Compound	Case	Functional	Remark	Core-level Si 2p binding-energy shift (relative to the mean line inside the 4H-SiC without the defect) [eV]
nitrided SiO2 on 4H-SiC(11-20)	Si atom (bonded to 4 C at 1.88 to 1.91 Å; 4.2 Å from the defect's centre; 5.3 Å into the 4H-SiC from the interface) at interstitial H (charge +1; 1.9 Å into the 4H-SiC from the interface) in a stack	r²SCAN ΔSCF on HSE06 geometries	atoms' shifts narrowly missed their lab check; one small model of the interface; the frozen core made Si's shifts 12% too large in test molecules	0.44